Simulation summary

3R-tantalum diselenide (R3m, no. 160) / vdW-DF-cx (remark: without LO-TO splitting) / ω$_{max}$(Γ) 250 cm-1
D022 TaPd$_3$, +2.4% uniaxial strain along [100] / EAM (force field) (remark: without LO-TO splitting) / ω$_{max}$(Γ) 193 cm-1
Sr$_2$H$_4$SeS$_3$ (Cm, no. 8), -2% uniaxial strain along [001] / PET-OMat-S+D3(BJ) (machine-learned potential) (remark: without LO-TO splitting) / ω$_{max}$(Γ) 2615 cm-1
Ba$_2$Ca$_2$Au$_4$As$_3$P (Cm, no. 8), at 1 GPa / r²SCAN (remark: without LO-TO splitting) / ω$_{max}$(Γ) 268 cm-1